AgInIrMg (F4̄3m, cubic), Pt_{Ag}, 1 out of 8
functional: hybrid DFT (HSE06)
remark: doubtful: it includes the strain energy of another functional's geometry
substitution energy: -1.4 eV

AsCoNi (F4̄3m, cubic), Pd_{Co}, 1 out of 8
functional: rev-vdW-DF2
remark: doubtful: it includes the strain energy of another functional's geometry
substitution energy: 0.2 eV

magnesium boronitride (P6₃/mmc, hexagonal), Ti_{Mg} (3-fold site), 1 out of 24
functional: hybrid DFT (HSE06)
remark: doubtful: it includes the strain energy of another functional's geometry
substitution energy: 0.2 eV

AlCuNi₂ (I4̄m2, tetragonal), Co_{Ni} (site 1 of 2), 1 out of 16
functional: OFR2
remark: doubtful: it includes the strain energy of another functional's geometry
substitution energy: 0.5 eV

chalcopyrite copper aluminum telluride, Au_{Al}, 1 out of 10
functional: r2SCAN+rVV10
remark: doubtful
substitution energy: 1.7 eV

Cu₂GaTe₄Zn (I4̄2m, tetragonal), Fe_{Zn}, 1 out of 4
functional: r2SCAN+rVV10
substitution energy: 1.1 eV

η-Fe₅Si₃, Sb_{Fe} (15-fold site), 1 out of 20
functional: DFT-PBEsol
substitution energy: 2.6 eV

CGe₃Sn₂ (P3m1, trigonal), N_{C}, 1 out of 4
functional: LAK
remark: doubtful: it includes the strain energy of another functional's geometry
substitution energy: -0.7 eV

Ag2SiS3 (P21/c), Se substituting for S (site 3 of 3), 1 in 12
functional: r2SCAN+D3(BJ)
remark: doubtful: it includes the strain energy of another functional's geometry
substitution energy: 0.4 eV

Co₂Hf₃Zr (Pmc2₁, orthorhombic), Ni_{Co} (next to 5 Hf and 2 Zr), 1 out of 8
functional: DFT (r2SCAN)
substitution energy: -0.3 eV

MgO₅Zn₄ (R3m, rhombohedral), N_{O} (site 2 of 5), 1 out of 20
functional: DFT-PBEsol
substitution energy: 4.4 eV

Sc3VRu4 (P4/mmm), Mg substituting for Sc (14-fold site), 1 in 12
functional: DFT (r2SCAN)
substitution energy: 1.4 eV